Computed values

Q: What does DFT (r2SCAN) give for S substituting for Ti at the (101) twin boundary in C54 TiSi2 (substituting on the most compressed Ti site, one solute atom per 0.80 nm², with a the shortest axis and c the longest) (remark: not checked against measurements)?
A: The segregation energy from a substitutional site in bulk TiSi2 (negative if bound) is 0.52 eV.

Q: What does LAK on r2SCAN geometries give for an O atom (bonded to 2 Ga and 1 Zn; 3.26 Å from the defect) at an O vacancy holding one H (charge +1; as H on metal; the missing O was bonded to 2 Ga and 1 Zn; nearest metals Ga at 1.9 Å, Zn at 1.9 Å, Ga at 2.4 Å, Ga at 3.7 Å and Zn at 3.9 Å) in a-InGaZnO (In:Ga:Zn = 1:3:2) (remark: such values missed their lab check; a learned potential made the glass)?
A: The quadrupole coupling C_Q of ¹⁷O is 5.02 MHz.

Q: What does PBEsol + Landauer transport give for the Σ37 (610)[001] symmetric tilt grain boundary in CsCl-type RuAl (remark: the same calculation in r2SCAN missed its lab check on pure metals' clean boundaries; its magnetic state is unsure)?
A: The specific resistance is 0.579 fΩ m², the mean electron reflection probability is 42.7 % and the Landauer conductance per area is 0.7369 ×10¹⁵ S/m².

Task: estimate the rev-vdW-DF2 result for dissociation of adsorbed Si2H6 into 2 adsorbed SiH3 on Rh(111) at a Cl precoverage of 4.0 nm⁻² (periodic surface cell of 1.01 square nanometres) (remark: not checked against measurements; it may split as it lands; an adsorbed state may be short-lived).
Answer: reaction energy (each species adsorbed separately) -3.34 eV